Calculated properties

[r2SCAN] triclinic Ag3Cu2Se4 [P-1]: Ag 4d electron count per atom (filled states) = 9.7, centre of gravity of the occupied Ag 4d states with respect to the Fermi energy = -4.06 eV, Cu 3d electron count per atom (filled states) = 9.6, centre of gravity of the occupied Cu 3d states with respect to the Fermi energy = -2.51 eV, Se 4p electron count per atom (filled states) = 4.7, centre of gravity of the occupied Se 4p states with respect to the Fermi energy = -3.10 eV